First-principles data

Q: What does an independent-particle absorption spectrum (r2SCAN+rVV10, shifted to HSE06's gap) give for PtSSr (space group Pnma, no. 62) (gap: HSE06, wavelength: 589, thickness: 500)?
A: The calculated offset of the absorption edge above Eg is 0.06 eV, the polarization-dependent absorption edge shift is 0.35 eV, the abs. coeff. (589 nm) is 8.96 per μm, the maximum theoretical power conversion efficiency (PCE) of a solar absorber layer 500 nm thick is 30.7 %, the refractive index at 589 nm is 3.75 and the 589 nm birefringence is 0.410.

Task: estimate the an independent-particle absorption spectrum (r2SCAN, shifted to LDA's gap) result for Ca2H6Zn (space group Fm-3m, no. 225) (gap: own, wavelength: 589, thickness: 500).
Answer: calculated offset of the absorption edge above Eg 0.85 eV, polarization-dependent absorption edge shift 0.00 eV, abs. coeff. (589 nm) 7.09 per μm and maximum theoretical power conversion efficiency (PCE) of a solar absorber layer 500 nm thick 3.2 %

Q: What does an independent-particle absorption spectrum (r2SCAN, shifted to G0W0's gap) give for BaHSn (space group P2_1/m, no. 11) (gap: G0W0, wavelength: 1064, thickness: 500)?
A: The calculated offset of the absorption edge above Eg is 0.52 eV, the polarization-dependent absorption edge shift is 0.53 eV, the abs. coeff. (1064 nm) is 2.34 per μm, the maximum theoretical power conversion efficiency (PCE) of a solar absorber layer 500 nm thick is 10.4 %, the refractive index at 1064 nm is 3.94 and the 1064 nm birefringence is 1.208.

Q: What does an independent-particle absorption spectrum (r2SCAN+rVV10, shifted to HSE06's gap) give for GaS (space group C2/m) (gap: HSE06, wavelength: 589, thickness: 500)?
A: The calculated offset of the absorption edge above Eg is 0.32 eV, the polarization-dependent absorption edge shift is 1.01 eV, the abs. coeff. (589 nm) is 0.00 per μm, the maximum theoretical power conversion efficiency (PCE) of a solar absorber layer 500 nm thick is 3.7 %, the refractive index at 589 nm is 2.58 and the 589 nm birefringence is 0.267.
Measurements on GaS (P63/mmc) find a refractive index of 2.715 (at 633 nm).

Q: What does an independent-particle absorption spectrum (r2SCAN, shifted to HSE06's gap) give for barium trisulfide (space group P-42_1m, no. 113) (gap: HSE06, wavelength: 589, thickness: 500)?
A: The calculated offset of the absorption edge above Eg is 0.12 eV, the refractive index at 589 nm is 2.49 and the 589 nm birefringence is 0.187.

Q: What does an independent-particle absorption spectrum (r2SCAN, shifted to HSE06's gap) give for SnSr2Te3 (space group Imm2, no. 44) (gap: HSE06, wavelength: 589, thickness: 500)?
A: The calculated offset of the absorption edge above Eg is 0.00 eV, the refractive index at 589 nm is 3.93 and the 589 nm birefringence is 1.364.

Task: estimate the an independent-particle absorption spectrum (r2SCAN, shifted to HSE06's gap) result for rhombohedral NaAsF6 (space group R-3) (gap: HSE06, wavelength: 589, thickness: 500).
Answer: calculated offset of the absorption edge above Eg 0.48 eV and polarization-dependent absorption edge shift 0.01 eV

Task: estimate the an independent-particle absorption spectrum (r2SCAN+rVV10, shifted to HSE06's gap) result for K2NaO4P (space group I-4, no. 82) (gap: HSE06, wavelength: 589, thickness: 500).
Answer: calculated offset of the absorption edge above Eg 1.25 eV, polarization-dependent absorption edge shift 0.31 eV, abs. coeff. (589 nm) 0.00 per μm, maximum theoretical power conversion efficiency (PCE) of a solar absorber layer 500 nm thick 0.0 %, refractive index at 589 nm 1.55 and 589 nm birefringence 0.001

Task: estimate the an independent-particle absorption spectrum (r2SCAN+rVV10, shifted to G0W0's gap) result for KSbSnSr3 (space group Pmc2_1, no. 26) (gap: G0W0, wavelength: 1064, thickness: 500).
Answer: calculated offset of the absorption edge above Eg 0.08 eV, refractive index at 1064 nm 3.69 and 1064 nm birefringence 0.430

Q: What does an independent-particle absorption spectrum (r2SCAN, shifted to HSE06's gap) give for Ca(N3)2 (space group Ccce) (gap: HSE06, wavelength: 546, thickness: 500)?
A: The calculated offset of the absorption edge above Eg is 0.79 eV and the polarization-dependent absorption edge shift is 0.84 eV.

Task: estimate the an independent-particle absorption spectrum (PBEsol, shifted to HSE06's gap) result for Cd2B5O9I·H2O (space group P1, no. 1) (gap: HSE06, wavelength: 532, thickness: 500).
Answer: calculated offset of the absorption edge above Eg 0.17 eV, polarization-dependent absorption edge shift 0.36 eV, abs. coeff. (532 nm) 0.00 per μm, maximum theoretical power conversion efficiency (PCE) of a solar absorber layer 500 nm thick 0.0 %, refractive index at 532 nm 1.91 and 532 nm birefringence 0.056

Q: What does an independent-particle absorption spectrum (r2SCAN, shifted to G0W0's gap) give for B2S3 (space group P1) (gap: G0W0, wavelength: 589, thickness: 500)?
A: The calculated offset of the absorption edge above Eg is 0.03 eV, the refractive index at 589 nm is 2.11 and the 589 nm birefringence is 0.606.